Calculated properties

## film of InGaO3(11-20) on AgCl(110)
r2SCAN+rVV10 with HSE06 band edges results
valence band offset (InGaO3 relative to AgCl): -1.36 eV
conduction band offset (InGaO3 relative to AgCl): -0.420 eV

## Ag(111) in contact with Na2O(110)
r2SCAN+rVV10 results
equilibrium interfacial distance d_0: 2.53 Å

## ScAl3(111) on Ag2BaS2(0001)
r2SCAN+rVV10 results
remark: this method failed a lab check: work of separation
work of interfacial separation: 1.21 J/m2

## Ni2Ge(101) on Zr9S2(101)
r2SCAN+rVV10 results
work of interfacial separation: 3.88 J/m2
minimum atom–atom distance between film and substrate: 2.30 Å
contact potential: 1.39 eV